Calculated properties

When Hf3O8Zr (No. 111) (+1% biaxial strain in the (001) plane) is calculated with PET-MAD-S 1.6 (machine-learned potential), the cell volume per atom is 11.3 Å^3/atom.

We ran PBE+D4 on AgAl2Cu (No. 25) (+1.5% uniaxial strain along [001]) and found that its cell volume per atom is 14.8 Å^3/atom.

We ran DFT (PBEsol) on Se5TaV (No. 107) and found that its cell volume per atom is 36.2 Å^3/atom.

When CuAu-ordered GaInP2 (No. 115) is calculated with DFT (PBE), the cell volume per atom is 23.5 Å^3/atom.

We ran Tersoff (force field) on GeSi7 (No. 6) and found that its cell volume per atom is 20.3 Å^3/atom.

When CdZn6O7 (Imm2) (+0.8% biaxial strain in the (010) plane) is calculated with MACE-MPA-0 (machine-learned potential), the cell volume per atom is 13.1 Å^3/atom.

We ran DFT (PBE) on RuCoNi2Si8 (P2/m) and found that its cell volume per atom is 13.7 Å^3/atom.

When Al7GaN8 (No. 156) is calculated with DFT (PBEsol), the cell volume per atom is 10.6 Å^3/atom.